the elementary step MoO₂Br₂* → MoO₂Br* + Br* on Br-covered Mo(110) with 5.3 preadsorbed Br atoms per nm² (periodic surface cell of 1.12 square nanometres) was studied in harmonic transition-state theory on RPBE//rev-vdW-DF2 (remark: the barrier may be too high, as the path starts above the reactants' lowest state; the layer rearranges into a higher form than its reference, and a lower one may exist; may be too fast, as any rise to the separated fragments isn't counted), where its log10 γ (reaction probability per gas-phase collision with the surface, no blocking by the layer, 300 °C) equals -1.2.